First-principles data

CuFeAlSe<sub>4</sub> (P4<sub>1</sub>22, #91)
functional: r2SCAN meta-GGA
net moment: 0.00 μB/atom

K<sub>3</sub>BaAc<sub>2</sub>O<sub>6</sub> (C2/m, #12)
functional: r2SCAN meta-GGA
net moment: 0.08 μB/atom

Ni<sub>9</sub>Ga<sub>2</sub>Sb (P4/mmm, #123)
functional: r2SCAN meta-GGA
net moment: 0.00 μB/atom

La<sub>2</sub>Ni<sub>4</sub>IrGe<sub>3</sub> (P-4m2, #115)
functional: r2SCAN meta-GGA
net moment: 0.08 μB/atom